Computed values

## Al3As2Sb (Imm2, no. 44), (010) plane strained biaxially by +3%
PET-OMat-S (machine-learned potential) results
volume per atom: 26.8 Å^3/atom

## ScCdNi4 (F-43m, no. 216), under uniaxial strain of +1% in the [001] direction
MACE-MPA-0 (machine-learned potential) results
E_strained − E_unstrained: 0.613 meV per atom
uniaxial stress (tension positive): 1.436 GPa

## Cd2I3Cl3 (C2, no. 5)
DFT-PBEsol results
mean separation ⟨d⟩ between iodine and its 2 closest neighbors: 2.691 Å
mean separation ⟨d⟩ between chlorine and its 2 closest neighbors: 2.523 Å

## RbNbSe3 (Cmc2_1, no. 36), (001) plane strained biaxially by -1%
SevenNet-l3i5 (machine-learned potential) results
volume per atom: 29.8 Å^3/atom

## Ag2CuAsS4 (I-4)
DFT-HSE06 results
formation enthalpy: -0.22 eV/atom

## SnGeSi6 (Pm, no. 6)
DFT-r2SCAN results
softest optical mode frequency at q = 0 (negative if unstable): 54.23 cm⁻¹

## RbNa2P (R-3m), on the lattice of RbNa2As
DFT-HSE06 results
average nearest-neighbor distance: 3.086 Å
average distance from the P site to its 6 nearest neighbors: 2.964 Å

## PtN2O2 (R-3m), at 3 GPa
r2SCAN+D3(BJ) results
remark: without LO-TO splitting
top zone-centre optical mode: 2425 cm⁻¹

## SrRhGa (P4/nmm)
optB86b-vdW results
formation enthalpy: -0.64 eV/atom

## LuVS4 (C2/c, no. 15), same cell size and shape as LuNbS4
DFT-r2SCAN results
softest optical mode frequency at q = 0 (negative if unstable): -54.97 cm⁻¹

## MgCd4ZnSe6 (P3m1, no. 156)
DFT (LDA) results
effective mass of electrons: 0.07 m0

## Sc2SbTe (P4/mmm, no. 123)
SCAN+rVV10 results
formation enthalpy: -1.16 eV/atom